First-principles data

zinc beryllium telluride (ZnBe3Te4) [#156], neutral Zn vacancy (V_Zn), in the zinc-rich limit by r²SCAN+rVV10 → energy of formation 1.13 eV
Ba4LaSbSe4 [#87], neutral Se vacancy (V_Se), in the selenium-rich limit by r²SCAN+rVV10 → energy of formation 4.77 eV
La8Sc8SbAsSe20Br2 [P1], neutral Sc vacancy, Sc-rich by r²SCAN → energy of formation 3.79 eV
tungsten rhenium carbide (W5Re2C7) [#38], neutral C vacancy (V_C), in the carbon-rich limit by PBEsol → energy of formation 2.56 eV
orthorhombic ZnTa2O6, neutral O vacancy (V_O), in the oxygen-rich limit by r²SCAN → energy of formation 6.14 eV
potassium gold telluride (K3Au4Te4) [#194], neutral K vacancy (V_K), in the potassium-rich limit by r²SCAN → energy of formation 2.84 eV
copper hafnium tantalum oxide (Cu8HfTa7O24) [#3], neutral O vacancy (V_O), in the oxygen-rich limit by r²SCAN → energy of formation 3.45 eV
indium protactinium oxide (InPaO4) [#13], neutral O vacancy (V_O), in the oxygen-rich limit by r²SCAN → energy of formation 4.58 eV
manganese vanadium nitride (Mn4VN5) [#139], neutral N vacancy (Vac_N), in the nitrogen-rich limit by r²SCAN → energy of formation 0.58 eV
barium vanadium oxide (Ba2V2O7) [#2], neutral O vacancy (Vac_O), in the oxygen-rich limit by r²SCAN → energy of formation 4.87 eV
mercury cadmium zinc oxide (HgCd2ZnO4) [#7], neutral Cd vacancy (V_Cd), in the cadmium-rich limit by r²SCAN → energy of formation 4.95 eV
Na3Ga3As4O12 [#220], neutral Ga vacancy (V_Ga), in the gallium-rich limit by r²SCAN → energy of formation 7.86 eV
potassium zinc hydride (KZnH3) [#19], neutral Zn vacancy (V_Zn), in the zinc-rich limit by r²SCAN → energy of formation 0.86 eV
RbB4CN3 [#51], neutral N vacancy (V_N), in the nitrogen-rich limit by r²SCAN → energy of formation 7.07 eV
strontium gallium tantalum oxide (Sr2GaTaO6) [#87], neutral O vacancy (V_O), in the oxygen-rich limit by r²SCAN → energy of formation 6.04 eV
Y2MgCd3As2Se4 [#8], neutral Se vacancy (V_Se), in the selenium-rich limit by r²SCAN+rVV10 → energy of formation 2.91 eV